First-principles data

| crystal | system | functional | remark | minimum bond distance r<sub>min</sub>(Pt–Pt) [Å] | maximum Pt–Pt bond length [Å] | Pt(surface)-Ga(adsorbate) bond distance [Å] |
|---|---|---|---|---|---|---|
| clean Pt(111) | surface Pt atom (bonded to 9 Pt, and to Ga of the adsorbate; level with the adsorbate-free surface's top heavy atom; one of 3 alike) beside the adsorbed product of the step GaMe3 → GaMe2* + Me*, adsorbate coverage of 0.94 per nm² | r²SCAN+rVV10 | the program warned about the relaxation's electronic state; the product may have lower forms | 2.77 | 2.82 | 2.65 |